| crystal | space group | system | method | remark | result |
|---|---|---|---|---|---|
| SiSSe | C2/m | -1.5% biaxial strain in the (001) plane | vdW-DF3-opt1 | doubtful: it relaxed to a cell whose proportions differ from the given one's by over 8% | atomic volume 24.9 A^3/atom |
| tetragonal yttrium oxytelluride | I4/mmm | at 10 GPa | HSE06 hybrid DFT | - | atomic volume 17.3 A^3/atom |
| TaW3 | Immm | - | rev-vdW-DF2 | - | E_form -0.09 eV per atom |
| Nowotny–Juza LiMgAs | - | - | PET-MAD-S 1.6 (machine-learned potential) | - | atomic volume 19.5 A^3/atom |